Relaxed structures from a DFT study of the reaction Si2H6* + Cl* → SiH3SiH2* + HCl* on Co/Si-terminated CoSi(100) precovered with 8.5 Cl per nm²

They can include metastable forms and reference structures, such as a clean host or a free molecule. Learned potentials proposed many of the starting structures, and made any amorphous part.

A slab (Cl10Co48Si48), relaxed in rev-vdW-DF2 with the first 48 atoms held:
106
Lattice="12.4992 0 0 -3.1248 9.3744 0 0 0 25" pbc="T T F"
Co 0 2.219 6
Co 6.25 2.219 6
Co 3.125 5.344 6
Co 9.374 5.344 6
Co 0 8.469 6
Co 6.25 8.469 6
Si 0.983 0 6.055
Si 7.232 0 6.055
Si 4.107 3.125 6.055
Si 10.357 3.125 6.055
Si 0.983 6.25 6.055
Si 7.232 6.25 6.055
Si 4.687 0.58 6.874
Si 10.937 0.58 6.874
Co 2.468 1.562 6.929
Co 8.718 1.562 6.929
Si 1.562 3.704 6.874
Si 7.812 3.704 6.874
Co -0.657 4.687 6.929
Co 5.593 4.687 6.929
Si -1.562 6.829 6.874
Si 4.687 6.829 6.874
Co 2.468 7.812 6.929
Co 8.718 7.812 6.929
Co 4.687 2.468 8.21
Co 10.937 2.468 8.21
Co 1.562 5.593 8.21
Co 7.812 5.593 8.21
Co -1.562 8.718 8.21
Co 4.687 8.718 8.21
Si 0.58 1.562 8.264
Si 6.829 1.562 8.264
Si 3.704 4.687 8.264
Si 9.954 4.687 8.264
Si 0.58 7.812 8.264
Si 6.829 7.812 8.264
Co 5.344 0 9.139
Co 11.594 0 9.139
Si 3.125 0.983 9.084
Si 9.374 0.983 9.084
Co 2.219 3.125 9.139
Co 8.469 3.125 9.139
Si 0 4.107 9.084
Si 6.25 4.107 9.084
Co -0.906 6.25 9.139
Co 5.344 6.25 9.139
Si 3.125 7.232 9.084
Si 9.374 7.232 9.084
Co 0.026 2.218 10.402
Co 6.259 2.24 10.408
Co 3.119 5.347 10.441
Co 9.395 5.342 10.416
Co -0.011 8.452 10.438
Co 6.269 8.461 10.403
Si 7.234 0.013 10.458
Si 4.1 3.12 10.498
Si 10.368 3.124 10.457
Si 0.981 6.229 10.544
Si 7.239 6.22 10.478
Si -2.132 9.35 10.502
Si 10.942 0.528 11.297
Si 4.657 0.57 11.333
Co 2.479 1.536 11.301
Co 8.722 1.558 11.285
Si 1.572 3.706 11.338
Si 7.825 3.667 11.333
Co -0.619 4.632 11.346
Co 5.617 4.655 11.348
Si 4.697 6.815 11.305
Co 2.5 7.799 11.324
Co 8.733 7.77 11.31
Si -1.54 6.749 11.375
Co 10.961 2.411 12.511
Co 4.766 8.774 12.539
Co 4.764 2.46 12.589
Co 7.834 5.553 12.599
Si 0.596 1.528 12.694
Si 9.975 4.609 12.748
Si 6.84 7.747 12.748
Si 0.59 7.901 12.7
Co -1.617 8.612 12.676
Si 6.875 1.571 12.8
Si 3.744 4.653 12.764
Co 1.637 5.647 12.755
Co 2.258 3.051 13.404
Co 5.356 6.178 13.417
Co 2.276 9.301 13.441
Si 9.463 0.879 13.526
Co 8.559 2.961 13.52
Si 9.322 7.081 13.533
Si 3.291 7.286 13.537
Co 8.456 9.228 13.454
Co -0.882 6.064 13.578
Si 0.037 3.811 13.671
Si 6.36 4.035 13.716
Si 3.699 1.388 14.286
Cl -1.022 9.294 14.818
Cl 1.006 6.215 14.948
Cl 10.493 0.1 15.423
Cl 10.19 6.391 15.429
Cl 4.308 6.784 15.435
Cl 8.826 3.014 15.64
Cl 5.173 0.411 15.678
Cl 2.79 2.85 15.666
Cl -0.434 3.381 15.678
Cl 5.862 3.933 15.757
